{"formula": "LiAg3Br4", "sg": "Pm-3m", "xc": "PBE", "remark": "doubtful: it includes the strain energy of another functional's geometry", "energy of mixing from AgBr and LiBr in the Fm-3m structure [meV/atom]": 9.109}